1. wz-GaN with a cation-site B concentration of 4.17%, (0001)-oriented film at 0% biaxial strain, single Ga46B2N48 special quasirandom structure: DFT-PBEsol (remark: not checked against measurements) unit-cell edge length a 3.156 Å, unit-cell dimension along the c axis 5.144 Å
2. Cl* on Pd(100), chlorine coverage of 1.6 nm⁻², most stable position: rev-vdW-DF2 lowest of three vibrational eigenfrequencies with only the Cl atom free to move 108 1/cm, intermediate frequency among the three frozen-host vibrational modes of the chlorine atom 111 1/cm, Cl vibrational frequency (highest of three modes, frozen lattice) 184 1/cm
3. Si0.5Ge0.5(100)-(2×1), with one Cl on each dimer atom, one impact of a neutral 25 eV Ar atom, incident along the normal, on a line that passes 0.53 Å from Cl 2.0 Å above the top and 1.22 Å from Ge at the top, slab at 0 K, depths below the host's highest atom, negative above it: r²SCAN molecular dynamics (remark: one trajectory, not a mean) lattice kinetic energy of the slab at time 43.2 fs 16.43 eV, lattice kinetic energy of the slab at time 55.9 fs 15.01 eV, lattice kinetic energy of the slab at time 87.9 fs 10.10 eV, lattice kinetic energy of the slab at time 118.9 fs 8.20 eV, lattice kinetic energy of the slab at time 133.9 fs 6.48 eV, lattice kinetic energy of the slab at time 163.9 fs 4.93 eV
4. GaP, O on the P site (O_{P}), charge 0, spin 1/2, about C3v symmetry, nucleus: Ga with 3 P at 2.36 Å, with the most spin: DFT-HSE06 Voronoi spin population of the atom 0.387 electrons, local s-channel spin population (PAW-sphere projection) 0.106 electrons, PAW-sphere p spin population of the atom 0.201 electrons, Nd↑ − Nd↓ in the atom's PAW sphere -0.002 electrons
5. dissociation of adsorbed AlCl4 into adsorbed AlCl3 and Cl on the Al/Co-terminated CoAl(110) surface: rev-vdW-DF2 (remark: this method missed its lab check; a bond is so stretched that an adsorbate may be little more than its pieces; the barrier may be too low, as DFT didn't follow the whole path) transition-state energy relative to the adsorbed reactant 0.31 eV
6. anatase TiO2 (I41/amd, No. 141), Cr on the Ti site (Cr_{Ti}), ground-state structure at each charge state q: DFT-HSE06 (remark: the supercell may bias an open shell's anisotropy; not checked against measurements) CTL (+1/0) referenced to the valence band edge, cell volume changed hydrostatically by -1.5% 1.218 eV, (+1/0) charge transition level above the VBM at -2% biaxial strain in the (001) plane 1.382 eV, ε(+1/0) − E_VBM for the lowest-energy orientation under [100] uniaxial stress at -1% strain 1.258 eV
7. removal of one neutral oxygen atom from MoO2Cl2(AsH3)⁺ in vacuum to leave MoOCl2(AsH3)⁺: ωB97M-V//ωB97X-D3(BJ) (remark: not checked against measurements) dissociation energy (T = 0 K) 3.78 eV
8. gas-phase dissociative electron attachment e⁻ + MoOCl(OiPr) → MoCl(OiPr)⁻ + O: ωB97M-V//ωB97X-D3(BJ) (remark: not checked against measurements) thermochemical onset at 0 K 5.21 eV
9. gaseous SnCl2, name: tin dichloride: binary-encounter-Bethe (BEB) theory on Hartree-Fock orbitals with an ωB97M-V threshold peak total electron-impact ionisation cross-section 10.3 Å²
10. Cl-on-S substitutional defect in unsupported monolayer 2H-MoS2 subjected to 2% equibiaxial compression: dielectric-dependent range-separated hybrid r²SCAN most stable charge state for EF at midgap 1 e, highest stable charge state 1 e, most negative stable charge state -1 e
11. amorphous indium zinc oxide with an atomic In:Zn ratio of 5:1, In atom (bonded to 5 O; to 6 O without the defect; 2.75 Å from the defect) at interstitial H (charge +1; as a hydroxyl; nearest metals Zn at 2.2 Å, In at 2.5 Å, In at 2.5 Å, Zn at 2.7 Å and In at 2.8 Å): HSE06 on r²SCAN geometries (remark: such values missed their lab check, which had only other elements; a learned potential made the glass) ¹¹⁵In quadrupolar coupling constant C_Q 268 MHz
12. splitting of SiH3SiH2* into co-products SiH3* and SiH2* on the (111) face of molybdenum: optB88-vdW//rev-vdW-DF2 (remark: the same calculation in rev-vdW-DF2 missed its lab check) transition-state energy relative to the adsorbed reactant 0.18 eV